First-principles data

| Compound | System | Functional | Remark | Binding energy (positive if bound) relative to 3 separate atoms of interstitial H 5.0 Å into the Al0.25Ga0.75N (Fermi level at mid-gap of GaN) [eV] | Binding energy (positive if bound) relative to 3 separate atoms of interstitial H 5.0 Å into the Al0.25Ga0.75N (Fermi level at the CBM of GaN) [eV] |
|---|---|---|---|---|---|
| a Ga vacancy with added 3 H near the interface of pseudomorphic Al0.25Ga0.75N on GaN(0001) | 4.2 Å into the Al0.25Ga0.75N from interface 1, the Ga face, (0001), of GaN against Al0.25Ga0.75N | HSE06 | one site in one model; not checked against measurements | 9.94 | 8.36 |